First-principles data

Task: estimate the DFT-r2SCAN result for Ag3O [P-31m].
Answer: elastic constant (C11) 144 GPa, elastic constant (C12) 79.5 GPa, elastic constant (C13) 105 GPa, elastic constant (C33) 167 GPa, elastic constant (C44) 47.5 GPa and elastic constant (C15) 20.6 GPa

Q: What does DFT-r2SCAN give for Ho2Zn(SO4)2(TeO3)2 [P-1]?
A: The elastic constant (C11) is 116 GPa, the elastic constant (C12) is 23.6 GPa, the elastic constant (C13) is 39.8 GPa, the elastic constant (C22) is 110 GPa, the elastic constant (C23) is 37.4 GPa and the elastic constant (C33) is 83.7 GPa.

Q: What does DFT-r2SCAN give for TlAlSiO4 [Pnma]?
A: The elastic constant (C11) is 62.4 GPa, the elastic constant (C12) is 24.1 GPa, the elastic constant (C13) is 17.0 GPa, the elastic constant (C22) is 188 GPa, the elastic constant (C23) is 83.9 GPa and the elastic constant (C33) is 176 GPa.

Task: estimate the r2SCAN+rVV10 result for hafnium triiodide [P6_3/mcm].
Answer: elastic constant (C11) 24.6 GPa, elastic constant (C12) 6.0 GPa, elastic constant (C13) 6.8 GPa, elastic constant (C33) 68.7 GPa and elastic constant (C44) 11.7 GPa

Task: estimate the DFT-r2SCAN result for Rh4Sn3Sb [Pm].
Answer: elastic constant (C44) 51.1 GPa, elastic constant (C55) 80.1 GPa, elastic constant (C66) 99.5 GPa, elastic constant (C15) -0.6 GPa, elastic constant (C25) -2.9 GPa and elastic constant (C35) 1.5 GPa

Q: What does r2SCAN+rVV10 give for AgSbSe3 [C2/m]?
A: The elastic constant (C46) is -8.3 GPa.

Q: What does DFT-r2SCAN give for HfBe5 [P6/mmm]?
A: The elastic constant (C11) is 267 GPa, the elastic constant (C12) is 89.4 GPa, the elastic constant (C13) is 50.6 GPa, the elastic constant (C33) is 292 GPa and the elastic constant (C44) is 174 GPa.

Q: What does DFT-r2SCAN give for ScP5 [P2_1/m]?
A: The elastic constant (C46) is -2.8 GPa.

Task: estimate the DFT-r2SCAN result for Y4PdZn2Al [R-3m].
Answer: elastic constant (C11) 122 GPa, elastic constant (C12) 52.9 GPa, elastic constant (C13) 40.2 GPa, elastic constant (C33) 138 GPa, elastic constant (C44) 35.5 GPa and elastic constant (C14) -10.7 GPa

Q: What does DFT-r2SCAN give for CoNiSi [Pnma]?
A: The elastic constant (C11) is 276 GPa, the elastic constant (C12) is 156 GPa, the elastic constant (C13) is 152 GPa, the elastic constant (C22) is 355 GPa, the elastic constant (C23) is 148 GPa and the elastic constant (C33) is 356 GPa.

Task: estimate the DFT-r2SCAN result for Ag2V3TeS6 [Pm].
Answer: elastic constant (C11) 117 GPa, elastic constant (C12) 37.0 GPa, elastic constant (C13) 15.5 GPa, elastic constant (C22) 215 GPa, elastic constant (C23) 37.5 GPa and elastic constant (C33) 117 GPa

Q: What does r2SCAN+U+rVV10 give for Rb4Mn3Cl10 [I4/mmm]?
A: The elastic constant (C11) is 58.6 GPa, the elastic constant (C12) is 16.5 GPa, the elastic constant (C13) is 18.0 GPa, the elastic constant (C33) is 56.0 GPa, the elastic constant (C44) is 9.4 GPa and the elastic constant (C66) is 16.4 GPa.

Task: estimate the DFT-r2SCAN result for La2FePt3Ge4 [P-4m2].
Answer: elastic constant (C11) 194 GPa, elastic constant (C12) 77.2 GPa, elastic constant (C13) 108 GPa, elastic constant (C33) 166 GPa, elastic constant (C44) 52.9 GPa and elastic constant (C66) 19.8 GPa

Task: estimate the DFT-r2SCAN result for La3Gd5O12 [I2_12_12_1].
Answer: elastic constant (C11) 189 GPa, elastic constant (C12) 105 GPa, elastic constant (C13) 106 GPa, elastic constant (C22) 187 GPa, elastic constant (C23) 106 GPa and elastic constant (C33) 190 GPa

Task: estimate the r2SCAN+rVV10 result for InGa2Sb3 [Cc].
Answer: elastic constant (C46) -8.3 GPa

Task: estimate the DFT-r2SCAN result for LiLa2OsO6 [P21/c].
Answer: elastic constant (C44) 74.9 GPa, elastic constant (C55) 66.4 GPa, elastic constant (C66) 59.3 GPa, elastic constant (C15) 5.6 GPa, elastic constant (C25) -2.1 GPa and elastic constant (C35) -3.3 GPa

Q: What does DFT-r2SCAN give for TiRu6Ga5 [Cmmm]?
A: The elastic constant (C11) is 374 GPa, the elastic constant (C12) is 139 GPa, the elastic constant (C13) is 169 GPa, the elastic constant (C22) is 380 GPa, the elastic constant (C23) is 170 GPa and the elastic constant (C33) is 347 GPa.

Task: estimate the DFT-r2SCAN result for Pd8BiSb2 [P-1].
Answer: elastic constant (C24) 4.5 GPa, elastic constant (C25) 2.4 GPa, elastic constant (C26) 2.3 GPa, elastic constant (C34) 2.7 GPa, elastic constant (C35) -9.1 GPa and elastic constant (C36) -5.4 GPa

Q: What does DFT-r2SCAN give for Y2TiIr3Si4 [P-4m2]?
A: The elastic constant (C11) is 204 GPa, the elastic constant (C12) is 142 GPa, the elastic constant (C13) is 147 GPa, the elastic constant (C33) is 240 GPa, the elastic constant (C44) is 49.9 GPa and the elastic constant (C66) is 43.8 GPa.

Q: What does DFT-r2SCAN give for Ag4In [I4/m]?
A: The elastic constant (C11) is 118 GPa, the elastic constant (C12) is 75.2 GPa, the elastic constant (C13) is 88.4 GPa, the elastic constant (C33) is 109 GPa, the elastic constant (C44) is 43.0 GPa and the elastic constant (C66) is 28.1 GPa.

Q: What does r2SCAN+U give for iron oxyfluoride [Pmn2_1]?
A: The elastic constant (C44) is 107 GPa, the elastic constant (C55) is 69.8 GPa and the elastic constant (C66) is 60.2 GPa.

Task: estimate the DFT-r2SCAN result for Zr6Ti12O [R-3m].
Answer: elastic constant (C11) 166 GPa, elastic constant (C12) 85.2 GPa, elastic constant (C13) 77.1 GPa, elastic constant (C33) 188 GPa, elastic constant (C44) 43.2 GPa and elastic constant (C14) -0.5 GPa

Q: What does DFT-r2SCAN give for SrHf2F10 [C2/c]?
A: The elastic constant (C44) is 13.3 GPa, the elastic constant (C55) is 58.9 GPa, the elastic constant (C66) is 18.7 GPa, the elastic constant (C15) is -7.7 GPa, the elastic constant (C25) is 3.7 GPa and the elastic constant (C35) is -12.1 GPa.

Task: estimate the DFT-r2SCAN result for La2Rh [R-3m].
Answer: elastic constant (C11) 64.7 GPa, elastic constant (C12) 32.4 GPa, elastic constant (C13) 20.5 GPa, elastic constant (C33) 20.0 GPa, elastic constant (C44) 16.9 GPa and elastic constant (C14) -4.6 GPa

Task: estimate the DFT-r2SCAN result for UReB4 [Pbam].
Answer: elastic constant (C44) 219 GPa, elastic constant (C55) 239 GPa and elastic constant (C66) 243 GPa

Task: estimate the DFT-r2SCAN result for ordered MnAs0.75P0.25 [Pmm2].
Answer: elastic constant (C11) 129 GPa, elastic constant (C12) 38.0 GPa, elastic constant (C13) 55.7 GPa, elastic constant (C22) 120 GPa, elastic constant (C23) 37.2 GPa and elastic constant (C33) 128 GPa

Task: estimate the DFT-r2SCAN result for MnPd3Au [C2/c].
Answer: elastic constant (C46) -21.8 GPa

Q: What does r2SCAN+rVV10 give for Ba3GeN [C2/m]?
A: The elastic constant (C11) is 57.7 GPa, the elastic constant (C12) is 18.7 GPa, the elastic constant (C13) is 14.8 GPa, the elastic constant (C22) is 47.1 GPa, the elastic constant (C23) is 16.1 GPa and the elastic constant (C33) is 56.0 GPa.

Q: What does r2SCAN+U give for BaTi11O20 [P-1]?
A: The elastic constant (C24) is 0.9 GPa, the elastic constant (C25) is 0.7 GPa, the elastic constant (C26) is 13.1 GPa, the elastic constant (C34) is 2.8 GPa, the elastic constant (C35) is -2.0 GPa and the elastic constant (C36) is 3.1 GPa.

Q: What does DFT-r2SCAN give for Hf7SiO16 [P1]?
A: The elastic constant (C44) is 66.1 GPa, the elastic constant (C55) is 79.2 GPa, the elastic constant (C66) is 89.9 GPa, the elastic constant (C14) is -7.2 GPa, the elastic constant (C15) is -12.2 GPa and the elastic constant (C16) is -0.4 GPa.

Q: What does r2SCAN+U give for ZnCr2O(PO4)2 [Pnma]?
A: The elastic constant (C11) is 251 GPa, the elastic constant (C12) is 81.1 GPa, the elastic constant (C13) is 71.8 GPa, the elastic constant (C22) is 321 GPa, the elastic constant (C23) is 48.5 GPa and the elastic constant (C33) is 79.4 GPa.

Q: What does DFT-r2SCAN give for La3GaSi [P2_1/m]?
A: The elastic constant (C11) is 109 GPa, the elastic constant (C12) is 34.0 GPa, the elastic constant (C13) is 35.1 GPa, the elastic constant (C22) is 95.5 GPa, the elastic constant (C23) is 39.8 GPa and the elastic constant (C33) is 27.5 GPa.